{"formula": "2H-MoTe2 (P63/mmc) with Zr on 4.17% of the Mo sites (5.4×10²⁰ cm⁻³)", "case": "bulk layered crystal, periodic array of neutral dopants, at the undoped r2SCAN+rVV10 lattice, site symmetry mm2, no spin-orbit coupling", "xc": "LAK on r²SCAN+rVV10 geometries", "remark": "not checked against measurements; another form is close in energy, and other methods may prefer it; the valence band edge is ill-defined", "calculated mean energy of the minority-spin impurity band in the gap (above the valence band edge) [eV]": 0.29, "calculated bottom of the minority-spin impurity band in the gap (above the valence band edge) [eV]": 0.24, "calculated top of the minority-spin impurity band in the gap (above the valence band edge) [eV]": 0.36, "filling of the minority-spin impurity band in the gap [%]": 0.0, "share on Zr of the minority-spin impurity band in the gap [%]": 8, "share on Zr's neighbors of the minority-spin impurity band in the gap [%]": 7}
{"formula": "2H-MoTe2 (P63/mmc) with F on 6.25% of the Te sites (1.6×10²¹ cm⁻³)", "case": "bulk layered crystal, periodic array of neutral dopants, at the undoped r2SCAN+rVV10 lattice, site symmetry 3m, no spin-orbit coupling", "xc": "LAK on r²SCAN+rVV10 geometries", "remark": "not checked against measurements; another form is close in energy, and other methods may prefer it", "calculated mean energy of the minority-spin impurity band in the gap (above the valence band edge) [eV]": 1.03, "calculated bottom of the minority-spin impurity band in the gap (above the valence band edge) [eV]": 0.55, "calculated top of the minority-spin impurity band in the gap (above the valence band edge) [eV]": 1.57, "filling of the minority-spin impurity band in the gap [%]": 0.0, "share on F of the minority-spin impurity band in the gap [%]": 1, "share on F's neighbors of the minority-spin impurity band in the gap [%]": 60}
{"formula": "diamond-structure Si (Fd-3m) in which Cd replaces 0.781% of the atoms (N_Cd = 3.9×10²⁰ cm⁻³)", "case": "periodic dopants in charge state q = 0, undoped lattice parameters from r2SCAN, w/o SOC", "xc": "r2SCAN", "remark": "not checked against measurements; its carriers are neither clearly free nor bound; the valence band edge is ill-defined", "calculated mean energy of the minority-spin impurity band in the gap (above the valence band edge) [eV]": 0.31, "calculated bottom of the minority-spin impurity band in the gap (above the valence band edge) [eV]": 0.16, "calculated top of the minority-spin impurity band in the gap (above the valence band edge) [eV]": 0.47, "filling of the minority-spin impurity band in the gap [%]": 13, "share on Cd of the minority-spin impurity band in the gap [%]": 18, "share on Cd's neighbors of the minority-spin impurity band in the gap [%]": 28}
{"formula": "Pb-doped β-Ga2O3 (C2/m, 8.33% of Ga sites substituted, 3.2×10²¹ cm⁻³)", "case": "neutral impurity under periodic boundary conditions, site surrounded by 6 O, site-symmetry group m (C_s), cell held at the undoped r2SCAN lattice, without spin-orbit coupling", "xc": "LAK on r²SCAN geometries", "remark": "not checked against measurements; its carriers are neither clearly free nor bound", "calculated mean energy of the minority-spin impurity band in the gap (above the valence band edge) [eV]": 3.14, "calculated bottom of the minority-spin impurity band in the gap (above the valence band edge) [eV]": 2.34, "calculated top of the minority-spin impurity band in the gap (above the valence band edge) [eV]": 3.39, "filling of the minority-spin impurity band in the gap [%]": 2, "share on Pb of the minority-spin impurity band in the gap [%]": 39, "share on Pb's neighbors of the minority-spin impurity band in the gap [%]": 48}
{"formula": "O-doped InAlP2 (P4̅m2), 6.25% O_P, 1.4×10²¹ cm⁻³", "case": "long-range-ordered alloy, regularly spaced neutral dopants, constrained to the pristine r2SCAN cell, no SO coupling", "xc": "LAK on r²SCAN geometries", "remark": "not checked against measurements", "calculated mean energy of the minority-spin impurity band in the gap (above the valence band edge) [eV]": 1.43, "calculated bottom of the minority-spin impurity band in the gap (above the valence band edge) [eV]": 1.08, "calculated top of the minority-spin impurity band in the gap (above the valence band edge) [eV]": 1.52, "filling of the minority-spin impurity band in the gap [%]": 0.0, "share on O of the minority-spin impurity band in the gap [%]": 11, "share on O's neighbors of the minority-spin impurity band in the gap [%]": 45}
{"formula": "4H polytype of SiC (P6₃mc) with vanadium substituted for 2.78% of its silicon atoms (1.3×10²¹ dopants per cm³)", "case": "neutral dopants periodically arranged on quasi-cubic sites (4 C neighbors, C_s symmetry), undoped lattice constants from r2SCAN, SOC omitted", "xc": "r2SCAN", "remark": "not checked against measurements; another form is close in energy, and other methods may prefer it", "calculated mean energy of the minority-spin impurity band in the gap (above the valence band edge) [eV]": 2.48, "calculated bottom of the minority-spin impurity band in the gap (above the valence band edge) [eV]": 2.36, "calculated top of the minority-spin impurity band in the gap (above the valence band edge) [eV]": 2.56, "filling of the minority-spin impurity band in the gap [%]": 0.0, "share on V of the minority-spin impurity band in the gap [%]": 83, "share on V's neighbors of the minority-spin impurity band in the gap [%]": 2}
{"formula": "ZnSe:As (F-43m, N_As = 3.4×10²⁰ cm⁻³, 1.56% of Se sites)", "case": "periodic dopants in charge state q = 0, undoped lattice parameters from r2SCAN, w/o SOC", "xc": "LAK on r²SCAN geometries", "remark": "not checked against measurements; its carriers are neither clearly free nor bound; the valence band edge is ill-defined", "calculated mean energy of the minority-spin impurity band in the gap (above the valence band edge) [eV]": 0.10, "calculated bottom of the minority-spin impurity band in the gap (above the valence band edge) [eV]": -0.01, "calculated top of the minority-spin impurity band in the gap (above the valence band edge) [eV]": 0.19, "filling of the minority-spin impurity band in the gap [%]": 62, "share on As of the minority-spin impurity band in the gap [%]": 19, "share on As's neighbors of the minority-spin impurity band in the gap [%]": 16}
{"formula": "AlN (space group P63mc) with 1.39% Ge occupancy of the Al sites (6.7×10²⁰ Ge atoms per cm³)", "case": "periodic dopants in charge state q = 0, undoped lattice parameters from r2SCAN, w/o SOC", "xc": "LAK on r²SCAN geometries", "remark": "not checked against measurements", "calculated mean energy of the minority-spin impurity band in the gap (above the valence band edge) [eV]": 5.14, "calculated bottom of the minority-spin impurity band in the gap (above the valence band edge) [eV]": 4.93, "calculated top of the minority-spin impurity band in the gap (above the valence band edge) [eV]": 5.21, "filling of the minority-spin impurity band in the gap [%]": 0.0, "share on Ge of the minority-spin impurity band in the gap [%]": 34, "share on Ge's neighbors of the minority-spin impurity band in the gap [%]": 45}
{"formula": "α-Ga2O3 (R-3c) doped with Ce on 3.12% of the Ga sites (1.3×10²¹ cm⁻³)", "case": "periodic dopants in charge state q = 0, undoped lattice parameters from r2SCAN, w/o SOC", "xc": "LAK on r²SCAN geometries", "remark": "not checked against measurements; dopant states pin the Fermi level, so the carrier count is an estimate; the valence band edge is ill-defined", "calculated mean energy of the minority-spin impurity band in the gap (above the valence band edge) [eV]": 0.20, "calculated bottom of the minority-spin impurity band in the gap (above the valence band edge) [eV]": 0.05, "calculated top of the minority-spin impurity band in the gap (above the valence band edge) [eV]": 0.29, "filling of the minority-spin impurity band in the gap [%]": 100, "share on Ce of the minority-spin impurity band in the gap [%]": 7, "share on Ce's neighbors of the minority-spin impurity band in the gap [%]": 47}